First-principles data

| compound | case | method | remark | quadrupole coupling C_Q of ¹⁷O [MHz] |
|---|---|---|---|---|
| amorphous-phase InGaZnO4 | O atom (bonded to 1 In, 1 Ga and 1 Zn; 3.39 Å from the defect) at an O vacancy holding one H (charge -1; as H on metal; the missing O was bonded to 3 In and 1 Ga; nearest metals Ga at 1.5 Å, Zn at 1.9 Å, Ga at 2.2 Å, Zn at 3.2 Å and Ga at 3.3 Å) | HSE06 on r2SCAN geometries | such values missed their lab check; a learned potential made the glass; metals trap two of the electrons, and in HSE06 such forms are almost never as stable as charge +1 | 4.33 |